Computed values

formula & symmetry & system & functional & remark & distance between the Zr-N neighbours that the load stretches most (at 23.5% compressive strain) [Å] & distance between the Zr-N neighbours that the load stretches most (at 24% compressive strain) [Å] & distance between the Zr-N neighbours that the load stretches most (at 24.7% compressive strain) [Å] & distance between the Zr-N neighbours that the load stretches most (at 25% compressive strain) [Å] \\
\hline
ZrN (zirconium(III) nitride) & Fm-3m & [100] compression with full transverse and shear relaxation & r²SCAN & past the first instability in r2SCAN & 2.518 & 2.541 & 2.567 & 2.605 \\